TaAu5 (C2/m, No. 12), at 12 gigapascals
functional: MS1
mean density of states in a window of roughly ±0.2 eV centred on E_F: 0.412 states/eV per atom

Sc2HfN3 (Immm, No. 71)
functional: DFT-PBEsol
mean density of states in a window of roughly ±0.2 eV centred on E_F: 0.173 states/eV per atom
isotropic shear modulus μ (Hill approximation): 182.8 GPa
Hill-averaged Young's modulus: 436.1 GPa
Drude ħω_p (rms average over x, y and z): 5.777 eV
orientation-averaged ρλ product: 13.24 10⁻¹⁶ Ω m²
Poisson's ratio (Voigt–Reuss–Hill average): 0.193

HfVSn (I4/mmm, No. 139)
functional: DFT-HSE06
mean density of states in a window of roughly ±0.2 eV centred on E_F: 0.429 states/eV per atom
isotropic shear modulus μ (Hill approximation): 46.99 GPa
Hill-averaged Young's modulus: 126.8 GPa
second-order elastic constant C11: 153.0 GPa
second-order elastic constant C12: 138.9 GPa
second-order elastic constant C13: 116.4 GPa

PbO2 (I41/amd), +3% biaxial strain in the (100) plane, other dimensions held
functional: WC
mean density of states in a window of roughly ±0.2 eV centred on E_F: 0.736 states/eV per atom

Zr2Au3In2 (R-3m, No. 166)
functional: DFT (LDA)
mean density of states in a window of roughly ±0.2 eV centred on E_F: 0.649 states/eV per atom

Co2HfSi2 (I4/mmm, No. 139), sheared by +2.4% between the [100] and [001] axes
functional: DFT-r2SCAN
mean density of states in a window of roughly ±0.2 eV centred on E_F: 0.429 states/eV per atom
E(ε) − E(0): 2.957 meV atom⁻¹
tangential stress: 3.039 GPa

Ge7C (Amm2, No. 38), +1.6% biaxial strain parallel to (001), zero out-of-plane strain
functional: GFN1-xTB (tight binding)
mean density of states in a window of roughly ±0.2 eV centred on E_F: 0.155 states/eV per atom
E(ε) − E(0): 6.336 meV atom⁻¹
mean in-plane stress (negative in compression): 2.852 GPa

PdSn (P63/mmc, No. 194), in the AuSn lattice
functional: SCAN
mean density of states in a window of roughly ±0.2 eV centred on E_F: 0.480 states/eV per atom
⟨v_F⟩: 8.486 10⁵ m/s

α-calcium
functional: WC
mean density of states in a window of roughly ±0.2 eV centred on E_F: 1.328 states/eV per atom
⟨v_F⟩: 3.926 10⁵ m/s

Pt2Pd3 (I4/mmm), +1.5% biaxial strain in the (110) plane
functional: DFT-HSE06
mean density of states in a window of roughly ±0.2 eV centred on E_F: 1.298 states/eV per atom
E(ε) − E(0): 1.616 meV atom⁻¹
mean in-plane stress (negative in compression): 0.521 GPa

TiNi2 (Fd-3m, No. 227)
functional: DFT-HSE06
mean density of states in a window of roughly ±0.2 eV centred on E_F: 0.538 states/eV per atom
isotropic shear modulus μ (Hill approximation): 77.55 GPa
Hill-averaged Young's modulus: 206.3 GPa
second-order elastic constant C11: 318.6 GPa
second-order elastic constant C12: 144.0 GPa
second-order elastic constant C44: 71.64 GPa

ScTi3N4 (Pm-3m, No. 221)
functional: HISS
mean density of states in a window of roughly ±0.2 eV centred on E_F: 0.273 states/eV per atom